Computed values

* Sc$_{4}$In$_{2}$BN$_{7}$ (space group I4mm): MACE-MPA-0 (machine-learned potential) ΔH$_{f}$ -0.83 eV per atom